Simulation summary

- LiAu2Si in No. 225: AM05 frequency of the lowest Γ-point optical mode (negative values denote imaginary frequencies) 79.32 cm^-1